| Formula | System | Theory | Remark | Result |
|---|---|---|---|---|
| PhSH adsorbed on amorphous SiO2 with 4.1 Si-CH3 per nm² | molecularly adsorbed at 0.69 per nm² | r2SCAN+rVV10 | one small patch, and a learned potential made the glass | slab deformation energy 0.02 eV; adsorbate deformation energy 0.00 eV; interaction energy of the deformed adsorbate and surface -0.78 eV; nonlocal dispersion contribution to the adsorption energy -0.47 eV |
| HfBr4 adsorbed on TiN(111), with a full layer of NH in the places of the next N | coverage 1.08 per nm², intact | r2SCAN+rVV10 | an idealized termination | slab deformation energy 1.26 eV; adsorbate deformation energy 4.02 eV; interaction energy of the deformed adsorbate and surface -7.01 eV; nonlocal dispersion contribution to the adsorption energy -0.79 eV; ΔZPVE upon adsorption 0.01 eV; highest harmonic vibrational frequency of the adsorbate 186 cm^-1 |